Calculated properties

With PBEsol, we obtain for rutile TiO2 ((001) film strained 25% of the way to the lattice of SnO2, space group I212121, the ideal rutile cell's axes a ≤ b, single domain at 0 K and fixed strain) (remark: the same calculation in r2SCAN+rVV10 missed its lab check; its symmetry isn't settled; undoped rutile TiO2 comes out much too soft) a ΔD/(ε$_{0}$ ΔE) normal to the film between E = ±1 MV/cm of 473, a field-induced polarization perpendicular to the film at 1 MV/cm of 41.78 μC cm⁻² and an energy-storage density W at 1 MV/cm normal to the film of 14.07 J/cm³.
Calculations on Sc/F co-doped SrHfO$_{3}$ perovskite (1 Sc replacing Hf and 1 F replacing O per 8 f.u.) (lowest-energy configuration found, zero stress, space group P1, pseudocubic axes a ≤ b ≤ c, single-domain response at 0 K and constant strain) with r²SCAN+rVV10 with PBEsol's Born charges and ε∞ (remark: not checked against measurements) yield a large-signal permittivity along b over ±1 MV/cm of 26.3, a change in b-axis polarization from 0 to 1 MV/cm, for the stiffer sign of the field of 2.23 μC cm⁻², an ESD at 1 MV/cm along b (stiffer bias polarity) of 1.11 J/cm³, a ΔP$_{b}$ from 0 to 1 MV/cm (E ∥ b, softer sense) of 2.25 μC cm⁻² and a stored energy density ∫E dP from 0 to 1 MV/cm along b, on the softer side of the P–E curve of 1.12 J/cm³.
Calculations on Zr-doped anatase TiO$_{2}$ (1 Zr replacing Ti per 8 f.u.) (coherent (101) film at 0% biaxial strain, one P$\bar{4}$2m domain, with a, b, c as in ideal anatase, 0 K, strain held constant) with r²SCAN+rVV10 with PBEsol's Born charges and ε∞ (remark: this method missed its lab check) yield a ΔD/(ε$_{0}$ ΔE) normal to the film between E = ±1 MV/cm of 66.6, a change in out-of-plane polarization from 0 to 1 MV/cm, for the stiffer sign of the field of 5.65 μC cm⁻² and a capacitive energy density at 1 MV/cm (E ⊥ film plane, stiffer bias direction) of 2.68 J/cm³.
With PBEsol, we obtain for rutile TiO$_{2}$ with 2 Ti replaced by Al and 1 oxygen vacancy in a supercell of 8 formula units (-2% biaxially strained (101) film, most stable arrangement identified, space group P1, axes as in ideal rutile, single-domain state at constant strain and 0 K) (remark: the same calculation in r2SCAN+rVV10 missed its lab check; undoped rutile TiO2 comes out much too soft) a ΔD/(ε$_{0}$ ΔE) normal to the film between E = ±1 MV/cm of 63.5, a change in out-of-plane polarization from 0 to 1 MV/cm, for the stiffer sign of the field of 5.33 μC cm⁻² and a capacitive energy density at 1 MV/cm (E ⊥ film plane, stiffer bias direction) of 2.60 J/cm³.
With PBEsol, we obtain for the rutile polymorph of TiO$_{2}$ ((100) film clamped to the lattice of IrO2, space group Pnn2, the ideal rutile cell's axes, single domain at 0 K and fixed strain) (remark: the same calculation in r2SCAN+rVV10 missed its lab check; the cell is polar, so this may be a frozen ferroelectric's response; undoped rutile TiO2 comes out much too soft) a ΔD/(ε$_{0}$ ΔE) normal to the film between E = ±1 MV/cm of 74.1, a field-induced polarization perpendicular to the film at 1 MV/cm of 6.47 μC cm⁻² and an energy-storage density W at 1 MV/cm normal to the film of 3.21 J/cm³.
Calculations on anatase TiO2 ((112) film at +1% biaxial strain, space group C2/c, the ideal anatase cell's axes a ≤ b, single domain at 0 K and fixed strain) with r²SCAN+rVV10 with PBEsol's Born charges and ε∞ (remark: this method missed its lab check) yield a ΔD/(ε$_{0}$ ΔE) normal to the film between E = ±1 MV/cm of 48.8, a field-induced polarization perpendicular to the film at 1 MV/cm of 4.23 μC cm⁻² and an energy-storage density W at 1 MV/cm normal to the film of 2.10 J/cm³.
With LDA, we obtain for a rutile TiO$_{2}$/HfO$_{2}$ (001) superlattice (7 and 1 cation planes in turn, stress-free, space group Pmna, the ideal rutile cell's axes a ≤ b, single domain at 0 K and fixed strain) (remark: the same calculation in r2SCAN+rVV10 missed its lab check; undoped rutile TiO2 comes out much too soft) a secant permittivity along the layer normal between ±1 MV/cm of 206, an out-of-plane polarisation induced by a field of 1 MV/cm of 18.13 μC cm⁻² and a stored energy density U at 1 MV/cm along the stacking direction of 8.58 J/cm³.
Calculations on perovskite CaTiO3 with 2 Y for Ca and 2 Al for Ti in 8 formula units (one quasi-random cell, stress-free, space group P1, pseudocubic axes a ≤ b ≤ c, single domain at 0 K and fixed strain) with PBEsol (remark: the same calculation in r2SCAN+rVV10 missed its lab check; the perovskite cell's tilts and polarity may come from its cation order; the cell is polar, so this may be a frozen ferroelectric's response; r2SCAN+rVV10 overestimates undoped CaTiO3's permittivity) yield a secant permittivity along a between ±1 MV/cm of 72.7, a change in a-axis polarization from 0 to 1 MV/cm for the field polarity with the smaller response of 6.31 μC cm⁻², an energy storage density at 1 MV/cm along the a axis, in the stiffer sense of 3.01 J/cm³, a field-induced polarization along a at 1 MV/cm (softer sense) of 6.39 μC cm⁻² and a stored energy density at 1 MV/cm along a (softer field polarity) of 3.03 J/cm³.
Calculations on a perovskite cell of 8 SrHfO$_{3}$ units with 2 of its strontium atoms replaced by barium (1 SQS cell, unstressed, sp. gr. P21/m, a$_{pc}$ ≤ b$_{pc}$ ≤ c$_{pc}$, monodomain, 0 K, const. strain) with r²SCAN+rVV10 with PBEsol's Born charges and ε∞ (remark: not checked against measurements) yield a large-signal permittivity along b over ±1 MV/cm of 32.5, a ΔP$_{b}$ from 0 to 1 MV/cm (E ∥ b) of 2.79 μC cm⁻² and a charged energy density for a b-axis field of 1 MV/cm of 1.39 J/cm³.
Calculations on perovskite-type PbTiO$_{3}$ (monodomain P4mm phase under -1% (001) epitaxial strain, pseudocubic axes chosen so that a ≤ b, 0 K, lattice vectors fixed) with LDA (remark: the same calculation in r2SCAN+rVV10 missed its lab check; functionals give different space groups; the cell is polar, so this may be a frozen ferroelectric's response) yield a ΔD/(ε$_{0}$ ΔE) normal to the film between E = ±1 MV/cm of 35.6, a change in out-of-plane polarization from 0 to 1 MV/cm, for the stiffer sign of the field of 2.94 μC cm⁻² and a capacitive energy density at 1 MV/cm (E ⊥ film plane, stiffer bias direction) of 1.45 J/cm³.
Calculations on a perovskite cell of 8 SrTiO$_{3}$ units with 1 of its titanium atoms replaced by silicon (unstressed R$\bar{3}$ cell, pseudocubic setting a ≤ b ≤ c, monodomain, constant strain, 0 K) with r²SCAN+rVV10 with PBEsol's Born charges and ε∞ (remark: this method missed its lab check; omits the quantum motion that keeps real SrTiO3 non-polar) yield a dielectric constant along c between fields of ±1 MV/cm of 174, a change in c-axis polarization from 0 to 1 MV/cm of 15.31 μC cm⁻² and a stored energy density at 1 MV/cm along the c axis of 5.87 J/cm³.
With r²SCAN+rVV10 with PBEsol's Born charges and ε∞, we obtain for a perovskite cell of 4 SrTiO$_{3}$ units with 1 of its strontium atoms replaced by barium ((110) film at +2% biaxial strain, space group Pm, pseudocubic axes a ≤ b, single domain at 0 K and fixed strain) (remark: this method missed its lab check; for one orientation of the dopants; the field probably drives it into or near another form; the cell is polar, so this may be a frozen ferroelectric's response; omits the quantum motion that keeps real SrTiO3 non-polar) a ΔD/(ε$_{0}$ ΔE) normal to the film between E = ±1 MV/cm of 283, a field-induced polarization perpendicular to the film at 1 MV/cm of 24.96 μC cm⁻² and an energy-storage density W at 1 MV/cm normal to the film of 12.35 J/cm³.